With DFT-PBE, we obtain for SrCaSn2O6 in P4/mmm, no. 123 (remark: doubtful) a hole mass (harmonic mean over directions) of 1.016 m_e. Calculations on GeTe in F-43m with DFT (r2SCAN) yield a density of states within about 0.2 eV of the Fermi level of 0.132 states/eV per atom.